NpNdCs₂O₆ (Fm3̄m) was studied in r2SCAN shifted to the HSE06 gap (remark: 4f levels left out), where its long-wavelength refractive index equals 2.08, its ε∞ equals 4.33, its optical constant n at 589 nm equals 2.16, its Vd equals 18, its direct absorption edge (α = 1 μm⁻¹) equals 3.88 eV and its computed offset of the absorption onset above the band gap equals 0.85 eV.
VNa₂OF₄ (C2/c) was studied in r2SCAN+U shifted to the HSE06 gap, where its long-wavelength refractive index equals 1.51, its ε∞ equals 2.29, its optical constant n at 589 nm equals 1.53, its long-wavelength Δn equals 0.178, its Δn at 589 nm equals 0.191 and its Vd equals 50.